lithium-doped HfO2, monoclinic P21/c polymorph, 6.25% cation-site substitution, 4.69% of O sites vacant as compensation (fully relaxed, single Hf30Li2O61 SQS) was studied in r²SCAN, where its mean static relative permittivity at constant strain equals 16.7, its lowest principal static dielectric constant at constant strain equals 14.5, its intermediate principal component of the static permittivity tensor (clamped) equals 17.5 and its highest principal component of the static clamped-strain permittivity equals 18.1.
tetragonal (P42/nmc) HfO2 co-doped with 3.12 at.% Ba and 6.25 at.% Ta (cation basis) (fully relaxed, single Hf29Ta2BaO64 SQS) was studied in GGA-PBEsol (remark: the same calculation in r2SCAN+rVV10 missed its lab check; the tetragonal cell is distorted, and is tetragonal only on average), where its mean static relative permittivity at constant strain equals 32.6, its lowest principal static dielectric constant at constant strain equals 24.9, its intermediate principal component of the static permittivity tensor (clamped) equals 33.2 and its highest principal component of the static clamped-strain permittivity equals 39.6.
Hf0.5Zr0.5O2:Ga,Sc (P21/c monoclinic), Ga on 3.12% and Sc on 3.12% of cation sites, compensating vacancies on 1.56% of O sites (fully relaxed, single Hf15Zr15GaScO63 SQS) was studied in r²SCAN+rVV10, where its mean static relative permittivity at constant strain equals 18.5, its lowest principal static dielectric constant at constant strain equals 15.6, its intermediate principal component of the static permittivity tensor (clamped) equals 19.5 and its highest principal component of the static clamped-strain permittivity equals 20.5.
Se-doped monoclinic Hf0.5Zr0.5O2 (P21/c) with Se on 1.56% of anion sites (fully relaxed, single Hf16Zr16O63Se SQS) was studied in r²SCAN+rVV10, where its mean static relative permittivity at constant strain equals 19.4, its lowest principal static dielectric constant at constant strain equals 15.9, its intermediate principal component of the static permittivity tensor (clamped) equals 20.3 and its highest principal component of the static clamped-strain permittivity equals 22.1.
a perovskite CaTiO3/CaHfO3 (111) superlattice (period of 1 + 1 cation planes, relaxed to zero stress, P21/c, pseudocubic frame with a ≤ b ≤ c, mechanically clamped single-domain response at 0 K) was studied in r²SCAN+rVV10 with PBEsol's Born charges and ε∞ (remark: this method missed its lab check; r2SCAN+rVV10 overestimates undoped CaTiO3's permittivity), where its mean static dielectric constant ε0 equals 44.7, its out-of-plane εs equals 44.8, its static k-value in the a direction equals 48.9, its static dielectric constant along b equals 42.5 and its static k value in the c direction equals 42.5.
Hf0.75Zr0.25O2:Ge (Pca2₁, Ge on 6.25% of cation sites) (fully relaxed, single Hf23Zr7Ge2O64 SQS) was studied in DFT-LDA, where its mean static relative permittivity at constant strain equals 22.9, its static dielectric tensor component ε11 at fixed strain, with 1 along the long axis a equals 19.2, its static dielectric constant along b at fixed strain equals 25.3 and its εcc(0) at fixed strain, c being the polar axis equals 24.1.
polar orthorhombic HfO2 (space group Pca2_1) with 12.5% of the cations replaced by Sc and 6.25% by W (fully relaxed, single Hf26Sc4W2O64 SQS) was studied in r²SCAN+rVV10, where its mean static relative permittivity at constant strain equals 22.5, its static dielectric tensor component ε11 at fixed strain, with 1 along the long axis a equals 19.3, its static dielectric constant along b at fixed strain equals 24.7 and its εcc(0) at fixed strain, c being the polar axis equals 23.4.
perovskite BaZrO3 with 1 Si for Zr in 8 formula units (stress-free, space group P1, pseudocubic axes a ≤ b ≤ c, single domain at 0 K and fixed strain) was studied in GGA-PBEsol (remark: the same calculation in r2SCAN+rVV10 missed its lab check; functionals disagree over twofold along one direction; functionals disagree on how polar it is; the cell is polar, so this may be a frozen ferroelectric's response; its symmetry isn't settled), where its mean static dielectric constant ε0 equals 66.7, its static k-value in the a direction equals 72.9, its static dielectric constant along b equals 63.6 and its static k value in the c direction equals 63.5.
Within DFT-LDA, Hf0.5Zr0.5O2:La,Gd (P21/c monoclinic), La on 6.25% and Gd on 6.25% of cation sites, compensating vacancies on 3.12% of O sites (fully relaxed, single Hf14Zr14La2Gd2O62 SQS) is found to have a mean static relative permittivity at constant strain of 19.4, a lowest principal static dielectric constant at constant strain of 16.5, an intermediate principal component of the static permittivity tensor (clamped) of 20.3 and a highest principal component of the static clamped-strain permittivity of 21.2.
Within r²SCAN+rVV10, polar orthorhombic Hf0.5Zr0.5O2 (space group Pca2_1) with 3.12% of the cations replaced by Sr and 6.25% by Ta (fully relaxed, single Zr15Hf14Ta2SrO64 SQS) is found to have a mean static relative permittivity at constant strain of 23.7, a static dielectric tensor component ε11 at fixed strain, with 1 along the long axis a of 20.8, a static dielectric constant along b at fixed strain of 25.9 and an εcc(0) at fixed strain, c being the polar axis of 24.4.
polar orthorhombic HfO2 (space group Pca2_1) with 3.12% of the cations replaced by Ba and 3.12% by Mo (fully relaxed, single Hf30BaMoO64 SQS) was studied in r²SCAN, where its mean static relative permittivity at constant strain equals 24.9, its static dielectric tensor component ε11 at fixed strain, with 1 along the long axis a equals 21.2, its static dielectric constant along b at fixed strain equals 27.4 and its εcc(0) at fixed strain, c being the polar axis equals 26.0.
monoclinic P21/c Hf0.5Zr0.5O2 co-doped with La (3.12%) and P (3.12%) on the cation sublattice (fully relaxed, single Hf15Zr15LaPO64 SQS) was studied in r²SCAN+rVV10, where its mean static relative permittivity at constant strain equals 19.3, its lowest principal static dielectric constant at constant strain equals 16.2, its intermediate principal component of the static permittivity tensor (clamped) equals 20.2 and its highest principal component of the static clamped-strain permittivity equals 21.5.
monoclinic (P21/c) ZrO2 with Y on 6.25% of the cation sites and Mo on 3.12% of the cation sites (stress-free, one quasi-random Zr29Y2MoO64 cell) was studied in r²SCAN+rVV10, where its mean static relative permittivity at constant strain equals 20.5, its lowest principal static dielectric constant at constant strain equals 16.4, its intermediate principal component of the static permittivity tensor (clamped) equals 21.6 and its highest principal component of the static clamped-strain permittivity equals 23.5.
polar orthorhombic Hf0.5Zr0.5O2 (space group Pca2_1) with 6.25% of the cations replaced by Mg and 6.25% by W (fully relaxed, single Hf14Zr14Mg2W2O64 SQS) was studied in r²SCAN, where its mean static relative permittivity at constant strain equals 24.8, its static dielectric tensor component ε11 at fixed strain, with 1 along the long axis a equals 20.9, its static dielectric constant along b at fixed strain equals 27.0 and its εcc(0) at fixed strain, c being the polar axis equals 26.4.
Within r²SCAN+rVV10, Sr-doped t-ZrO2 (P42/nmc) with 3.12% cation substitution, 1.56% charge-compensating and 1.56% uncompensated O vacancies per O site (fully relaxed, single Zr31SrO62 SQS) (remark: this method missed its lab check) is found to have a mean static relative permittivity at constant strain of 50.5, a lowest principal static dielectric constant at constant strain of 21.4, an intermediate principal component of the static permittivity tensor (clamped) of 62.6 and a highest principal component of the static clamped-strain permittivity of 67.6.
tetragonal P42/nmc Hf0.25Zr0.75O2 with Sr substituting 6.25% of the cation sites and charge-compensating vacancies on 3.12% of the O sites (fully relaxed, single Zr23Hf7Sr2O62 SQS) was studied in GGA-PBEsol (remark: the same calculation in r2SCAN+rVV10 missed its lab check; the tetragonal cell is distorted, and is tetragonal only on average; nearer to cubic than to tetragonal), where its mean static relative permittivity at constant strain equals 34.2, its lowest principal static dielectric constant at constant strain equals 28.6, its intermediate principal component of the static permittivity tensor (clamped) equals 31.5 and its highest principal component of the static clamped-strain permittivity equals 42.6.
tetragonal (P42/nmc) HfO2 co-doped with 12.5 at.% La and 6.25 at.% Mo (cation basis) (fully relaxed, single Hf26La4Mo2O64 SQS) was studied in GGA-PBEsol (remark: the same calculation in r2SCAN+rVV10 missed its lab check; the tetragonal cell is distorted, and is tetragonal only on average), where its mean static relative permittivity at constant strain equals 34.4, its lowest principal static dielectric constant at constant strain equals 25.1, its intermediate principal component of the static permittivity tensor (clamped) equals 34.0 and its highest principal component of the static clamped-strain permittivity equals 44.1.
rock-salt MgO:Zr,Li with 2 Zr_Mg and 4 Li_Mg in 16 formula units (most stable configuration found, fully relaxed (zero stress), space group C2/m, a ≤ b ≤ c in pseudocubic setting, single domain, clamped, 0 K) was studied in r²SCAN+rVV10 with PBEsol's Born charges and ε∞ (remark: this method missed its lab check; r2SCAN+rVV10 misses the rise in permittivity seen in real (Be,Mg)O films), where its mean static dielectric constant ε0 equals 13.3, its static k-value in the a direction equals 13.4, its static dielectric constant along b equals 13.3 and its static k value in the c direction equals 13.3.
aluminum- and gadolinium-doped Pca2_1 Hf0.5Zr0.5O2 with the two dopants on 3.12% and 3.12% of the cation sites respectively and 1.56% of the O sites vacant for charge compensation (fully relaxed, single Hf15Zr15AlGdO63 SQS) was studied in r²SCAN, where its mean static relative permittivity at constant strain equals 24.0, its static dielectric tensor component ε11 at fixed strain, with 1 along the long axis a equals 19.9, its static dielectric constant along b at fixed strain equals 25.8 and its εcc(0) at fixed strain, c being the polar axis equals 26.3.
tetragonal (P42/nmc) HfO2 with Ag on 6.25% of the cation sites and compensating vacancies on 4.69% of the O sites (stress-free, one quasi-random Hf30Ag2O61 cell) was studied in r²SCAN+rVV10 (remark: this method missed its lab check; the tetragonal cell is distorted, and is tetragonal only on average), where its mean static relative permittivity at constant strain equals 26.8, its lowest principal static dielectric constant at constant strain equals 22.3, its intermediate principal component of the static permittivity tensor (clamped) equals 24.9 and its highest principal component of the static clamped-strain permittivity equals 33.1.
Within GGA-PBEsol, Hf-site-substituted SrHfO3 in the perovskite structure (1 Ge per 8 f.u.) (stress-free P-1 reference state, axes apc ≤ bpc ≤ cpc, monodomain at 0 K, fixed-strain boundary conditions) (remark: the same calculation in r2SCAN+rVV10 missed its lab check; functionals give different space groups) is found to have a mean static dielectric constant ε0 of 32.9, a static k-value in the a direction of 33.0, a static dielectric constant along b of 33.5 and a static k value in the c direction of 32.1.
Within r²SCAN+rVV10 with PBEsol's Born charges and ε∞, SrZrO3 (perovskite, 8 f.u.) with 1 Bi-for-Sr and 1 Na-for-Sr substitutions (stress-free P1 cell, most stable ordering found, pseudocubic frame with a ≤ b ≤ c, single-domain state at 0 K, strain held fixed) (remark: this method missed its lab check; functionals give different space groups; the cell is polar, so this may be a frozen ferroelectric's response; its force constants are noisier than usual) is found to have a mean static dielectric constant ε0 of 43.8, a static k-value in the a direction of 39.1, a static dielectric constant along b of 50.6 and a static k value in the c direction of 41.5.
Within GGA-PBEsol, the 8-formula-unit BaTiO3 perovskite supercell with 4 Na substituted for Ba and 4 Nb for Ti (one SQS, stress-free, space group Cc, pseudocubic axes a ≤ b ≤ c, single domain at 0 K and fixed strain) (remark: the same calculation in r2SCAN+rVV10 missed its lab check; the cell is polar, so this may be a frozen ferroelectric's response) is found to have a mean static dielectric constant ε0 of 88.0, a static k-value in the a direction of 110, a static dielectric constant along b of 76.9 and a static k value in the c direction of 76.9.
Within r²SCAN+rVV10 with PBEsol's Born charges and ε∞, a rutile cell of 16 TiO2 formula units with 1 Ti replaced with B and 1 H inserted interstitially (most stable configuration found, fully relaxed cell, P1 symmetry, parent rutile axes a ≤ b, monodomain response at 0 K and fixed strain) (remark: this method missed its lab check; the rutile cell can't hold a distortion that may lower it; the cell is polar, so this may be a frozen ferroelectric's response; undoped rutile TiO2 comes out much too soft) is found to have a mean static dielectric constant ε0 of 140, a static k-value in the a direction of 119, a static dielectric constant along b of 130 and a static k value in the c direction of 170.